Simulation summary

| compound | symmetry | functional | result |
|---|---|---|---|
| triclinic C4H6FKN2O6S | P-1 | r2SCAN+rVV10 | electron band mass 15.00 m0 |
| orthorhombic HfLiCsS3 | Cmcm | r2SCAN shifted to the HSE06 gap | calculated absorption onset relative to the band gap 0.17 eV; direct absorption edge (α = 10 μm⁻¹) 3.23 eV; linear absorption coefficient (direct transitions, 589 nm) 0.00 per μm; ideal solar conversion efficiency of a 0.5 micron thick PV cell without phonon-assisted absorption 8.6 % |
| Li3Hg2Tl | P4/mmm | r2SCAN | interband imaginary permittivity ε″ at 3 eV 4.3; interband imaginary permittivity ε″ at 5 eV 2.0 |
| CoZnSb | F-43m | r2SCAN | average partial charge on cobalt by Bader partitioning -0.38 e; average partial charge on zinc by Bader partitioning 0.35 e; average partial charge on antimony by Bader partitioning 0.03 e |
| rhombohedral Co4Li3O8 | R-3m | r2SCAN+U | effective mass of holes in the a–b plane 4.7 m0; effective hole mass along the crystallographic c axis 4.5 m0 |
| ScMgPdPt | P4mm | r2SCAN | volume-normalized absorption cross section of a small nanosphere in water (400–700 nm) 27 μm²/μm³; volume-normalized absorption cross section of a small nanosphere in water (700–1350 nm) 5.8 μm²/μm³ |
| Sc2NbRh5 | Pbam | r2SCAN | Drude plasma energy ħΩ_p 3.25 eV; r.m.s. Fermi speed 3.53 ×10⁵ m/s; ρλ 17.7 ×10⁻¹⁶ Ω m²; minimum plasma frequency 2.80 eV; max. plasma freq. 3.50 eV; figure of merit ρλ along the optimal transport axis 15.5 ×10⁻¹⁶ Ω m² |
| tetragonal Ga2Ag2Sr | I4/mmm | r2SCAN | average Bader volume of Sr 20.0 Å3; average Bader volume of Ag 25.3 Å3; average Bader volume of Ga 20.2 Å3 |